Computed values

compound	space group	system	method	d_min(Al–P) at peak stress (neighbor pairs of the unstrained lattice) [Å]	maximum Al–P bond length at peak stress (bonds as defined in the unstrained crystal) [Å]
AlP	#216	tensile loading in the [111] direction, uniaxial stress state	DFT-r2SCAN	2.38	2.78